Calculated properties

With PBEsol, we obtain for the (11-20) surface of Co3Ge2 (space group P-6m2) (film 7.7 angstroms in thickness) a net moment of 0.47 μB/atom. Calculations on the (110) surface of L10 CoPt (space group P4/mmm) (9.4 Å film) with PBEsol yield a net moment of 1.17 μB/atom.